Simulation summary

Q: What does r²SCAN give for Zr2Ir3Si5 (space group Ibam) (remark: metallic, and in good metals electrons carry most of the heat)?
A: The ratio of bulk to shear moduli (K/G) is 2.49, the longitudinal speed of sound is 5.68 km/s, the shear-wave speed cs is 2.90 km/s, the average speed of sound is 3.25 km/s, the Debye characteristic temperature is 387 K and the glass limit of κ_lat is 1.0 W m⁻¹ K⁻¹.